Q: What does r²SCAN+U give for Co1 O6 Pb2 Te1 [P-1]?
A: The C24 is -0.9 GPa, the C25 is -4.3 GPa, the C26 is 20.4 GPa, the C34 is -7.9 GPa, the C35 is 6.8 GPa and the C36 is -13.9 GPa.